Crystal & System & Theory & Remark & Result \\
\hline
uncovered (100) face of copper & S atom (bonded to 2 H, and to Cu of the surface) of intact adsorbed H2S, 0.99 nm⁻² coverage & RPBE ΔSCF on r2SCAN+rVV10 geometries & not checked against measurements & S 2p3/2 BE shift from S with 2 bonded H neighbors in H$_2$S vapor (WF of the adsorbate-free surface added) -1.74 eV \\
Si(100)-(2×1), with one NH2 and one H on each dimer, and every NH2 on the same side of the row & S atom (in F4S, which has no bond to the surface; bonded to 4 F) of reacted SF6 (split into F4S (with no bond to the surface) and 2 × F (on Si)), coverage 0.85 per nm² & HSE06 ΔSCF on r2SCAN+rVV10 geometries & not checked against measurements; other products may be lower; less sure, as electrons probably drifted into a level that the hole pulls down; a charge-transfer final state, so the main line may lie higher & S 2p3/2 core-level shift with respect to S bound to 6 F atoms in gaseous SF$_6$ -5.84 eV \\
uncovered (0001) face of cobalt & S atom (bonded to H and C, and to 2 Co of the surface) of intact adsorbed BuSH, 1.19 nm⁻² coverage & RPBE ΔSCF on r2SCAN+rVV10 geometries & not checked against measurements; at best metastable, as a reacted form is lower & core-level S 2p3/2 binding-energy shift (relative to S bonded to H and C in gaseous BuSH, after adding the adsorbate-free surface's work function) -0.45 eV \\
OH-terminated amorphous HfO$_2$ (6.7 OH nm⁻²) & S atom (bonded to 4 F) of intact adsorbed SF4, 0.84 nm⁻² coverage & PBEsol ΔSCF on r2SCAN+rVV10 geometries & not checked against measurements; one small patch, and a learned potential made the glass; less sure, as electrons probably drifted into a level that the hole pulls down & S 2p3/2 core-level shift with respect to S bound to 4 F atoms in gaseous SF$_4$ -2.59 eV \\
bare NiSi(010), in the setting Pnma, whose b is the shortest axis & S atom (bonded to H and C, and to Ni of the surface) of intact adsorbed BuSH, coverage 0.89 per nm² & r2SCAN ΔSCF on r2SCAN+rVV10 geometries & not checked against measurements; the thin slab distorts; the surface is metastable, as it has a lower form; at best metastable, as a reacted form is lower & core-level S 2p3/2 binding-energy shift (relative to S bonded to H and C in gaseous BuSH, after adding the adsorbate-free surface's work function) -0.65 eV; initial-state part of the S 2p3/2 shift (relative to S bonded to H and C in gaseous BuSH, after adding the adsorbate-free surface's work function) 2.01 eV; final-state (screening) part of the S 2p3/2 shift (relative to S bonded to H and C in gaseous BuSH, after adding the adsorbate-free surface's work function) -2.66 eV \\